Simulation summary

| Compound | Symmetry | Method | B0 [GPa] | experiment |
|---|---|---|---|---|
| WIr₂B₆ | Cmcm | r²SCAN | 318 | - |
| AcAs | Fm3̄m | r²SCAN | 64 | - |
| ZrPd₅Si | P4/mmm | r²SCAN | 183 | - |
| LuCuO₃ | Pnma | r2SCAN+U | 196 | - |
| Al2O3 | Cm | r²SCAN | 147 | Al2O3 (corundum, R-3c): bulk modulus 253 GPa (adiabatic) |
| Te5S | C2 | r2SCAN+rVV10 | 23 | - |
| HfTiSi₂Te₂ | P4mm | r2SCAN+D4 | 50 | - |
| Li2YZr2N4 | R-3m | r²SCAN | 170 | - |